Calculated properties

Within one-shot HSE06 on r2SCAN+rVV10 orbitals and geometries, a free-standing (001) slab of tetragonal (P42/nmc) Hf0.5Zr0.5O2 with 6 cation layers (indexing cell 3.6 × 3.6 × 5.2 Å, alternate-plane Hf/Zr order, substitution per face: 2 × (2 F for one O) per 26 Å²) (remark: this method missed its lab check; it may have no barrier to the lower form; only metastable; the k-mesh can miss a band edge) is found to have an ionisation energy I from bulk Ev (mean of top and bottom faces) of 9.43 eV. a free-standing (-111) slab of monoclinic (P21/c) HfO2 with 5 cation layers (with 4 NH in place of 4 O per face in a 44 Å² surface unit cell) was studied in r2SCAN+rVV10 (remark: the same calculation in HSE06 missed its lab check; sensitive to the arrangement of H; the k-mesh can miss a band edge), where its ionisation energy I from bulk Ev (mean of top and bottom faces) equals 4.89 eV.